Q: What does r2SCAN+rVV10 give for NaAlZr2N4 (Cmcm)?
A: The mean atomic volume is 13 Å³ per atom.